r2SCAN run on Mg3Sc2GeS4 [C2/m, monoclinic], (010) surface finished: surface energy = 0.6 J/m2
r2SCAN run on IrInSi3P4 [P1, triclinic], (110) surface (remark: may be polar) finished: surface energy = 1.3 J/m2
r2SCAN+rVV10 run on Bi3SbTeSe3S4 [Cm, monoclinic], (10-1) surface (remark: may be polar) finished: surface energy = 0.5 J/m2
r2SCAN run on NbSiO4 [I41/amd, tetragonal], (100) surface finished: surface energy = 0.8 J/m2
r2SCAN run on Cs5In(CN2)3 [P1, triclinic], (11-1) surface (remark: may be polar) finished: surface energy = 0.2 J/m2
r2SCAN run on HgSiS3 [Pnma], (010) surface finished: surface energy = 0.4 J/m2
r2SCAN run on Sr3LaSc8O16 [Pm, monoclinic], (100) surface finished: surface energy = 1.2 J/m2
r2SCAN run on ordered Mg0.5Zn0.5As2 [F222, orthorhombic], (101) surface finished: surface energy = 0.6 J/m2
r2SCAN run on ordered Hf0.5Ti0.5Si2 [Amm2, orthorhombic], (102) surface finished: surface energy = 1.5 J/m2
r2SCAN run on CuAu2Hg2 [Cmmm], (021) surface (remark: perhaps lowered by a distortion) finished: surface energy = 0.6 J/m2
r2SCAN run on Ta7N9 [P321, trigonal], (10-10) surface finished: surface energy = 2.1 J/m2
r2SCAN run on Ca23HgSb8(BO3)8 [P1, triclinic], (001) surface (remark: may be polar) finished: surface energy = 0.8 J/m2
r2SCAN run on Ca2Hf9P12 [C2/m, monoclinic], (13-3) surface finished: surface energy = 0.8 J/m2
r2SCAN run on Ru2Ir3B3 [Amm2], (001) surface finished: surface energy = 2.1 J/m2
r2SCAN+rVV10 run on SiBCP [Pmm2, orthorhombic], (172) surface (remark: may be polar) finished: surface energy = 2.7 J/m2
r2SCAN run on CsMo4N5 [P4/mmm, tetragonal], (001) surface finished: surface energy = 0.4 J/m2